First-principles data

With r2SCAN+rVV10, we obtain for FI2La in P6_3/mmc a layer thickness between outermost nuclei of 4.45 Å, a layer strain when freed of 0.0 %, a layer spacing in the crystal of 7.85 Å and a shortest contact between layers of 4.20 Å.

Calculations on GeSe in R-3m with r2SCAN+rVV10 yield a layer thickness between outermost nuclei of 1.43 Å, a layer strain when freed of -4.0 %, a layer spacing in the crystal of 3.88 Å and a shortest contact between layers of 2.90 Å.